Calculated properties

[HSE06+D3(BJ)] NbVO5 (space group P4/nmm): theoretical energy band gap = 2.79 eV
[PBEsol+DMFT] AlMn2B2 MAB phase, uniaxial strain ∥ [001]: +2%: maximum PM-phase persistent d-shell moment = 0.537 Bohr magnetons, maximum instantaneous local moment of a d shell = 1.895 Bohr magnetons, m*/m_band = 1.680